Computed values

## amorphous Ga2O3 (a-Ga2O3), O atom (bonded to 3 Ga; 2.97 Å from the defect) at interstitial H (charge -1; as a hydroxyl; nearest metals Ga at 2.4 Å, Ga at 2.4 Å, Ga at 2.8 Å, Ga at 3.0 Å and Ga at 3.3 Å)
HSE06 on r2SCAN geometries results
remark: such values missed their lab check; a learned potential made the glass; metals trap two of the electrons, and in HSE06 such forms are almost never as stable as charge +1; includes a lasting rearrangement of the glass
¹⁷O quadrupolar coupling constant C_Q: 5.54 MHz

## amorphous Ga-Zn mixed oxide with a molar Ga-to-Zn ratio of 1:2, O atom (bonded to 1 Ga and 2 Zn; 3.75 Å from the defect) at interstitial H (charge +1; as a hydroxyl; nearest metals Ga at 2.4 Å, Zn at 2.5 Å, Zn at 2.6 Å, Ga at 2.8 Å and Zn at 3.1 Å)
r2SCAN results
remark: such values missed their lab check; a learned potential made the glass; the sign means little, as η is near 1
¹⁷O quadrupolar coupling constant C_Q: -4.89 MHz
asymmetry parameter η of the electric field gradient tensor: 0.91

## a-InGaZnO (In:Ga:Zn = 1:4:1), O atom (bonded to 3 Ga at 1.86 to 2.02 Å), pristine, quenched model 1
r2SCAN with semicore states results
remark: such values missed their lab check; a learned potential made the glass
¹⁷O quadrupolar coupling constant C_Q: 4.77 MHz

## amorphous In-Ga-Zn oxide (In:Ga:Zn = 4:1:1), O atom (bonded to 2 In and 2 Ga; 2.62 Å from the defect) at an O vacancy holding one H (charge -1; as H on metal; the missing O was bonded to 2 In and 2 Ga; nearest metals Ga at 1.8 Å, Ga at 2.2 Å, In at 2.3 Å, In at 2.3 Å and Ga at 3.4 Å)
r2SCAN results
remark: such values missed their lab check; a learned potential made the glass; the structure isn't a minimum in HSE06; it may ionize in a larger cell; metals trap two of the electrons, and in HSE06 such forms are almost never as stable as charge +1
¹⁷O quadrupolar coupling constant C_Q: 2.73 MHz
asymmetry parameter η of the electric field gradient tensor: 0.33

## amorphous In-Ga-Zn oxide (In:Ga:Zn = 2:1:1), O atom (bonded to 1 In, 1 Ga and 1 Zn at 1.80 to 2.12 Å), defect-free, quenched sample 6
r2SCAN results
remark: such values missed their lab check; a learned potential made the glass
¹⁷O quadrupolar coupling constant C_Q: 5.22 MHz
asymmetry parameter η of the electric field gradient tensor: 0.23

## amorphous InGaZnO4 (cooled at 270 K/ps), O atom (bonded to 1 In, 1 Ga and 2 Zn at 1.86 to 2.22 Å), defect-free, quenched sample 6
HSE06 on r2SCAN geometries results
remark: such values missed their lab check; a learned potential made the glass
¹⁷O quadrupolar coupling constant C_Q: 4.04 MHz

## amorphous In-Ga mixed oxide with a molar In-to-Ga ratio of 1:1, O atom (bonded to 2 In and 1 Ga; 3.17 Å from the defect) at an O vacancy holding one H (charge +1; as H on metal; the missing O was bonded to 1 In and 2 Ga; nearest metals Ga at 1.8 Å, In at 2.0 Å, Ga at 2.7 Å, Ga at 3.0 Å and In at 3.2 Å)
r2SCAN results
remark: such values missed their lab check; a learned potential made the glass; the sign means little, as η is near 1
¹⁷O quadrupolar coupling constant C_Q: 4.26 MHz
asymmetry parameter η of the electric field gradient tensor: 0.93

## amorphous In-Ga mixed oxide with a molar In-to-Ga ratio of 2:1, O atom (bonded to 2 In and 2 Ga at 1.94 to 2.23 Å), pristine, quenched model 2
HSE06 on r2SCAN geometries results
remark: such values missed their lab check; a learned potential made the glass; the sign means little, as η is near 1
¹⁷O quadrupolar coupling constant C_Q: 1.19 MHz